Calculated properties

Formula  Symmetry  System  Method  Remark  Result
monoclinic hafnium(IV) oxide  -  substitutional Lu on the Hf site, total magnetic moment 2 μB for q = +1 and 1 μB for q = 0  DD-r2SCAN  the same atoms are lower as another defect; from an extrapolated curve; such values missed their lab check  reorganisation energy λ for q = +1, starting at the q = 0 equilibrium geometry 1.04 eV; Huang–Rhys factor in charge state +1, starting from the geometry of charge state 0 32
β-trisilicon tetranitride  P6_3/m  substitutional Hg on the Si site, total magnetic moment 2 μB for q = 0 and 1 μB for q = -1  hybrid DFT (HSE06)  such values missed their lab check  reorganisation energy λ for q = 0, starting at the q = -1 equilibrium geometry 0.53 eV; Huang–Rhys factor in charge state 0, starting from the geometry of charge state -1 21; effective phonon energy ħΩ in charge state 0, along the 0/-1 configuration coordinate 16 meV; reorganisation energy λ for q = -1, starting at the q = 0 equilibrium geometry 0.65 eV; Huang–Rhys factor in charge state -1, starting from the geometry of charge state 0 24; effective phonon energy ħΩ in charge state -1, along the 0/-1 configuration coordinate 20 meV